DFT results

Cu4AlVO8 (space group P2/m) was studied in DFT-LDA (remark: doubtful: it includes the strain energy of another functional's geometry), where its energy of formation equals -1.61 eV per atom.